Simulation summary

We ran r²SCAN on a neutral nitrogen vacancy (site 1 of 3) in ordered Hf0.6Zr0.4N (space group C2/m, No. 12) (30-atom host supercell) and found that its electronic density of states near the Fermi level (within about 0.4 eV) is 0.293 states/eV per atom.